## Mn5O8 (No. 12)
r2SCAN+U results
calculated direct band gap: 1.53 eV